crystal	symmetry	method	bulk modulus [GPa]	measured
Ca3Mn8O16Sr	P21/m, no. 11	r²SCAN+U	114	-
rhombohedral perovskite Cl3CsGe	-	r²SCAN+rVV10	15	-
Mg5NdNi	Cmcm, no. 63	DFT-r2SCAN	49	-
Ba2BiRhO5	Cmcm	r²SCAN+rVV10	97	-
Ca3MgSe4	Pm-3m, no. 221	r²SCAN+rVV10	56	-
AuFe5Pt4	P4/m, no. 83	DFT-r2SCAN	205	-
Ac3SnC	Pm-3m	r²SCAN+rVV10	57	-
Zn2As2O7	P-3	r²SCAN+rVV10	125	-
MoNb3S8Tm	Cmcm, no. 63	DFT-r2SCAN	83	-
ScFe2	Fd-3m	DFT-r2SCAN	113	-
BiLa3O	Pm-3m, no. 221	r²SCAN+rVV10	78	-
IrPd12Pt3Sb16	P-3m1	DFT-r2SCAN	121	-
BiLu2O2	I4/mmm, no. 139	r²SCAN+rVV10	84	-
Ba3O10RuSn2Sr	P4/nmm, no. 129	DFT-r2SCAN	140	-
O5V3	P2/c, no. 13	r²SCAN+U	210	bulk modulus 269 GPa (single crystal, isothermal, linear PV fit, diamond anvil cell XRD)
Hf29TiO32N18	Cm	DFT-r2SCAN	198	-